Simulation summary

With B3LYP-D4/C-PCM, we obtain for F⁻-mediated splitting of Sc(OH)2(H2O)-OSc(OH)2(H2O) (Sc2O3 model cluster) at its Sc–O bond under aqueous conditions (microsolvated by 3 extra waters, 1 mol/L etchant, metal binds the entering ligand first) (remark: this method missed its lab check; the metal has fewer neighbors than in many solids, so may react far more easily than its film; the metal may hold too few waters; ωB97M-V's barriers on metals are below measured ones; forms with a further bridge, which can be much lower, were left out) an increase in Gibbs energy at 25 °C across the pair of points setting the barrier in ωB97M-V of 41.0 kJ/mol.

Calculations on gaseous Os(OH)2 (name: dihydroxoosmium) with CCSD(T)//ωB97X-D3(BJ) (remark: not checked against measurements; a ground state's spin is unsure; not a one-electron transition, so may not be a spectrum's first strong band) yield an ionization energy without geometry relaxation of 8.31 eV.

With RPBE//rev-vdW-DF2, we obtain for Ni(CH3N(CH3)CH2CHN(CH3)CH3)Cl2 adsorbed on Al/Ni-terminated NiAl(110) (remark: the same calculation in rev-vdW-DF2 missed its lab check; some starts fell apart, so it may be short-lived) a reaction energy of formation from solid nickel and the gases CH4, NH3, HCl and H2 of 7.17 eV.

With optB88-vdW on rev-vdW-DF2 geometries, we obtain for an ordered monolayer of the carboxylic acid C5H10O2 (R-COOH → RCOO* + ½ H2, R = butyl) on pristine (111) facet of Cu (molecular coverage 3.64 nm⁻², 1 per periodic cell) (remark: not checked against measurements; noisy by about 0.05 eV) a bare-surface work function Φ0 of 5.08 eV.

With PBEsol (partly with r2SCAN force constants) + T-matrix and Boltzmann transport, we obtain for As in an interstitial position in c-BN (q = -1, n_def = 1 × 10²⁰ cm⁻³, no scattering by free carriers) (remark: the same calculation in r2SCAN missed its lab check on dopants that give free carriers; the defect's scattering is probably a little low; from a small supercell, whose images affect the defect strongly) a mean defect-induced phonon scattering rate at 3 THz of 1.5 ns⁻¹, a mean defect-induced phonon scattering rate at 4 THz of 6.2 ns⁻¹, a mean defect-induced phonon scattering rate at 6 THz of 84 ns⁻¹, a mean defect-induced phonon scattering rate at 8 THz of 670 ns⁻¹, a mean defect-induced phonon scattering rate at 12 THz of 260 ns⁻¹ and a mean defect-induced phonon scattering rate at 16 THz of 200 ns⁻¹.

Calculations on the reaction SiH4 → SiH3* + H* (opening one of the surface's Si-Si bonds) on Si(100)-(2×1), with one H on each dimer atom (1.18 nm² cell) with r2SCAN+rVV10 yield a Si-Si separation at the saddle point (bond formed in the reaction) of 3.02 Å, a H–Si separation at the saddle point for the bond that forms of 1.66 Å, a dTS(Si–H) of the bond cleaved in the reaction of 1.57 Å, a transition-state distance of the cleaved Si-Si bond of 3.34 Å, a lower bound on the imaginary frequency along the reaction coordinate at the transition state of 303 cm^-1 and a zero-point energy difference between the transition state and the separated reactants of -0.01 eV.

Calculations on Gd-doped wurtzite GaN with Gd on 8.33% of cation sites (fully relaxed, single Ga44Gd4N48 SQS) with DFT (r2SCAN) (remark: the same calculation in r2SCAN+rVV10 missed its lab check) yield an ion-clamped dielectric constant perpendicular to c of 5.64 and a high-frequency dielectric constant parallel to the c axis of 5.78.

Calculations on CH3F* -> CH3* + F* on γ-TiAl(110) with Al termination with harmonic transition-state theory on r2SCAN+rVV10//rev-vdW-DF2 (remark: the same calculation in rev-vdW-DF2 missed its lab check on barriers; the energy of spin polarization is rev-vdW-DF2's; the program warned about an electronic state; the slab's lower magnetic state isn't used) yield a base-10 logarithm of the forward reaction rate constant in s⁻¹ at 200 °C of 6.7, a base-10 logarithm of the forward reaction rate constant in s⁻¹ at 300 °C of 7.8, a base-10 logarithm of the forward reaction rate constant in s⁻¹ at 400 °C of 8.6, a log10(k_rev/s⁻¹) at 300 °C, per site at unit coverages of -7.6 and a log10 of the reaction probability per incident gas molecule at 300 °C of -4.2.

Calculations on a C atom (in C6H18N3O3Sn; bonded to 2 H, N and O) of the adsorbed product of the step O-Sn(NMe2)3* + O3 → O-Sn(NMe2)2(NMeCH2-OOOH)* (earlier: Sn(NMe2)4 binds at O-H and loses NMe2 as HNMe2) on α-cristobalite SiO2(101) with 4.9 single silanols per nm² (coverage 0.61 per nm²) with PBEsol ΔSCF on r2SCAN+rVV10 geometries (remark: not checked against measurements; the product may have lower forms) yield a C 1s core-level shift (CLS) referenced to C with 3 H and one N as bonded neighbors in the isolated Sn(NMe2)4 molecule of 2.09 eV.

Calculations on the gas-phase dissociative ionization e⁻ + nacnac → CH3NC(CH3)CHCCH3⁺ (rearranged) + NMe + 2 e⁻ (parent molecule: the neutral radical of the N,N'-dimethyl-2,4-pentanediiminato ligand) with r2SCAN-D4//ωB97X-D3(BJ) (remark: not checked against measurements) yield a thermochemical onset at 0 K of 9.12 eV.

With DFT (r2SCAN), we obtain for N at the Mo(001)/TiN(001) coincidence interface (one solute per 0.79 nm² of interface, lattice-matched at 8:9 surface cells with a 45° twist, mismatch strain of -0.7% and -0.7% taken up by TiN) (remark: this method missed its lab check; an idealized interface, with no sites tried inside the TiN) a free-surface minus interface segregation energy per solute atom (Rice-Wang, negative = embrittling), with the solute on the TiN fracture surface of 2.38 eV and a ΔW_sep (solute on the TiN fracture surface) of 0.48 J m⁻².

With LAK on r2SCAN geometries, we obtain for a Ga atom (neighbours O at 1.82, 1.83, 1.90 and 1.91 Å; nearest metal Zn at 2.70 Å; 5.14 Å from the defect) at an O vacancy (charge +1; the missing O was bonded to 1 In and 2 Zn; nearest metals In at 2.0 Å, Zn at 2.5 Å, Zn at 2.9 Å, Zn at 2.9 Å and Zn at 3.0 Å) in amorphous oxide with a metal composition of In:Ga:Zn = 1:3:6 (remark: not checked against measurements; a learned potential made the glass; it may ionize in a larger cell; the isotropic part lacks core polarization; this form is never the stable one in HSE06) an isotropic hyperfine parameter for ⁶⁹Ga of 49.9 MHz, a principal ⁶⁹Ga hyperfine coupling constant of smallest magnitude of 47.5 MHz, a ⁶⁹Ga hyperfine tensor eigenvalue of second-largest magnitude of 47.9 MHz and a ⁶⁹Ga hyperfine coupling Azz (largest-magnitude principal value) of 54.3 MHz.

Calculations on the loss of H2O from BF3(OH2) to give BF3 in the gas phase with r2SCAN-D4//ωB97X-D3(BJ) (remark: not checked against measurements) yield a bond cleavage energy at 0 K of 0.35 eV.

Calculations on an O vacancy (charge +1; the missing O was bonded to 2 In and 1 Zn; nearest metals Zn at 2.0 Å, In at 2.0 Å, In at 2.0 Å, In at 3.6 Å and Zn at 3.6 Å) in amorphous In-Zn oxide (In:Zn = 2:1) with hybrid DFT (HSE06) (remark: not checked against measurements; a learned potential made the glass; the structure isn't a minimum in HSE06; it may ionize in a larger cell) yield an energy relative to the average of the two neighboring charge states (positive if this form is never stable) of 0.79 eV.

Calculations on the dissociation of TeOF3 into TeOF2 and F in the gas phase with PBE0-D3(BJ)//ωB97X-D3(BJ) (remark: not checked against measurements) yield a bond cleavage energy at 0 K of 1.91 eV.

Calculations on a free-standing (011) film of 6 cation layers cut from polar orthorhombic (Pca21) HfO2 (polar axis c, bare) with r2SCAN+rVV10 (remark: not checked against measurements; includes the effect of the field from its faces' net charge; it may have no barrier to the lower form; only metastable) yield an excess normal force per unit width per face along the 5.22 Å cell edge (positive in tension) of -1.73 N/m, a half the slab's total excess 2D stress perpendicular to the 5.22 Å lattice vector (tensile positive) of 4.02 N/m and an excess shear stress abs(σ12) per slab surface (axis 1 along the 5.22 Å lattice vector) of 1.64 N/m.

With RPBE ΔSCF on r2SCAN+rVV10 geometries, we obtain for a surface Ru atom (bonded to 6 Al and 4 Ru, and to F of the adsorbate; level with the adsorbate-free surface's top heavy atom; one of 2 alike) beside reacted MoF6 (split into F5Mo (on Al and Ru) and F (on Al and Ru)) on clean RuAl(110) surface (surface coverage 1.00 nm⁻²) (remark: its lab check passed, but had no case like this; other products may be lower) a Ru 3d5/2 BE shift from the substrate signal of -0.15 eV.

With CCSD(T)//ωB97X-D3(BJ), we obtain for the gas-phase dissociative electron attachment e⁻ + Se(NMe2) → Se⁻ + NMe2 (remark: not checked against measurements) a thermochemical onset at 0 K of 0.49 eV.

With LC-ωPBE-D3(BJ)/SMD//B3LYP-D4, we obtain for the aqueous cleavage of the Si-As bond of Si(OH)3-AsH2 (a cluster model of arsenic-doped silicon) by OH⁻ (3 extra explicit H2O, [etchant] = 1 M, associative pathway) (remark: this method missed its lab check) a Gibbs free energy of the reactant complex relative to the separated reactants at 25 °C of -9.5 kJ/mol, a Gibbs free energy of the first transition state (Si-O bond formation and H transfer) relative to the separated reactants at 25 °C of 47.9 kJ/mol, a free-energy difference at 25 °C (first intermediate, an adduct, minus separated reactants) of 11.7 kJ/mol, a ΔG(IM2) relative to isolated reactants (bond cleaved, new group on central atom, T = 25 °C) of -32.5 kJ/mol, a Gibbs free energy of TS3 (H transfer) relative to the separated reactants at 25 °C of -16.0 kJ/mol and a G_rel of the product complex (25 °C, reference: infinitely separated reactants) of -78.6 kJ/mol.

With hybrid DFT (HSE06), we obtain for a substitutional C impurity at the Y site in Y3Al5O12 garnet (remark: the carriers may be the host's own; a charge may not be stable; this method missed its lab check) a lowest stable net charge of -3 e.

Calculations on gas-phase negative ion formation via e⁻ + CoH(CO)4 → Co(CO)4⁻ + H with r2SCAN-D4//ωB97X-D3(BJ) (remark: not checked against measurements; the double hybrid and the other functionals disagree) yield a thermochemical onset at 0 K of -0.37 eV.

Calculations on an isolated slab with 6 metal-atom layers built from bulk ferroelectric Pca21 Hf0.5Zr0.5O2 in the (001) orientation (2 F in place of one O at a substitution density of 1 per 26 Å² on each surface, polar axis [001], Hf and Zr occupying alternate planes, face polarity assigned from the original cut) with one-shot HSE06 on r2SCAN+rVV10 orbitals and geometries (remark: not checked against measurements) yield an energy of the parent bulk crystal relative to the bulk monoclinic (P21/c) phase of 66.7 meV per cation.

Calculations on a 3-atom Ta cluster on monolayer WS2 (lowest flat-lying form) with r2SCAN+rVV10 yield a minimum intra-cluster Ta-Ta bond length of 2.70 Å, a minimum distance to surface S atoms of 2.32 Å, a qB(cluster) of 2.42 e, a cluster net spin magnetic moment from Hirshfeld analysis of 0.8 μB and an E_adh, frozen free-cluster reference (positive = bound) of 5.87 eV.

Calculations on the gas-phase reaction Y(NCO)3 → Y(NCO)2 + NCO with PBE0-D3(BJ) yield a d_reactant(Y-N), leaving ligand of 2.138 Å, a total WMBO to the leaving ligand of 0.75, a relaxed force constant of the breaking bond of 237 N/m, a total Bader charge of the departing ligand in the reactant complex of -0.76 e and a bond snapping energy (electronic, unrelaxed fragments) of 513 kJ/mol.

With hybrid DFT (HSE06), we obtain for N on O's site in amorphous In-Ga-Zn oxide (In:Ga:Zn = 1:2:1) (at an O site originally bonded to Ga at 1.82 Å, Ga at 1.90 Å, In at 2.20 Å, Fermi level at the conduction band minimum, against ½N2 and ½O2) (remark: a learned potential made the glass; not checked against measurements, and a related check on crystals missed; a single hole may be bound too weakly; one site in one model) a formation energy at charge 0 of 4.73 eV.

With r2SCAN ΔSCF on r2SCAN+rVV10 geometries, we obtain for a surface Ru atom (bonded to O and 9 Ru, and to N of the adsorbate; 1.1 Å below the adsorbate-free surface's top heavy atom; one of 2 alike) beside the adsorbed product of the step N2H4 → NHNH2* + H* (N2H4 dissociates at a bond to H) on (2×2)-O/Ru(0001) (0.25 ML, hcp hollow) (surface coverage 0.99 nm⁻²) (remark: the product may have lower forms) an EB(Ru 3d5/2) (EF = 0, calibrated to one experimental line) of 280.33 eV, a Ru 3d5/2 BE shift from the substrate signal of 0.33 eV, an initial-state term of ΔEB(Ru 3d5/2) relative to the substrate line of 0.31 eV and a final-state relaxation term in BE(Ru 3d5/2) − BE(substrate Ru 3d5/2) of 0.02 eV.

With optB88-vdW//rev-vdW-DF2, we obtain for an adlayer of atomic N on Ru/Si-terminated CsCl-type RuSi(110) (slab cell with a surface area of 0.97 nm²) (remark: not checked against measurements; the surface itself rearranges) an average formation energy per adsorbed species at 6.2 per square nanometre, relative to N2 in the gas phase of -0.11 eV, an average formation energy per adsorbed species at 8.2 per square nanometre, relative to N2 in the gas phase of -0.09 eV, an average formation energy per adsorbed species at 12.3 per square nanometre, relative to N2 in the gas phase of -0.04 eV, an average formation energy per adsorbed species at 14.4 per square nanometre, relative to N2 in the gas phase of 0.06 eV and an average formation energy per adsorbed species at 16.5 per square nanometre, relative to N2 in the gas phase of 0.13 eV.

Calculations on an O atom (bonded to 1 In and 3 Zn; 3.40 Å from the defect) at an O vacancy (charge 0; the missing O was bonded to 2 In and 1 Zn; nearest metals In at 1.6 Å, In at 1.9 Å, Zn at 3.4 Å, Zn at 3.4 Å and Zn at 3.5 Å) in amorphous InGaZnO4 of low density (5.53 g/cm³) with DFT (r2SCAN) (remark: not checked against measurements; a learned potential made the glass; with the core hole its sign may differ) yield an initial-state O 1s binding energy relative to the average for oxygen in the defect-free film of 0.30 eV and an initial-state oxygen 1s core-electron binding energy minus that of the same atom without the defect of 0.18 eV.

Calculations on an ordered monolayer of the sulfonic acid C8H18O3S (R-SO3H → RSO3* + H*, R = octyl, H* on a surface anion) on bare monoclinic WO3(001) (3.69 molecules per nm², 2 per cell) with BEEF-vdW on rev-vdW-DF2 geometries (remark: this kind of calculation missed its lab check; such changes were mostly too negative) yield a work function shift ΔΦ on coating (vacuum-level step, excluding band bending) of -0.27 eV.

Calculations on H at a subsurface interstitial site of Pt(111) (7 H adatoms per cell (14.8 nm⁻²), the most weakly bound one moved to its preferred subsurface site no deeper than 2.15 Å while the rest remain adsorbed) with rev-vdW-DF2 (remark: this method missed its lab check on pure metals) yield a relative energy (on-surface hydrogen taken as zero) of 0.65 eV.

Calculations on B1-phase Al0.83Sc0.17N with In occupying 8.33% of cation sites (fully relaxed, single Al36Sc8In4N48 SQS) with DFT-LDA (remark: the same calculation in r2SCAN+rVV10 missed its lab check) yield a total energy difference with respect to the wurtzite phase of 177.8 meV per formula unit.

With PBE0-D3(BJ)//ωB97X-D3(BJ), we obtain for the reactant complex of the gas-phase reaction MoO2Br2 + SiF(OH)(OSiH3)2 → MoO2(OSiF(OSiH3)2)Br + HBr (singlet; second reactant: a molecular model of a silanol beside a fluoride; surface modeled: silica) (remark: not checked against measurements) a H − H(separated reactants) at 298 K of -39.5 kJ/mol.